{"formula": "Si vacancy near the SiO₂-covered polar faces of 4H-SiC", "case": "0.7 Å into the 4H-SiC from its (0001) silicon-face interface with SiO₂ (interface 1)", "xc": "HSE06", "remark": "one site in one model; one charge is only metastable; this method missed its lab check", "transition level above valence band of 4H-SiC (-3/-4) [eV]": 3.45}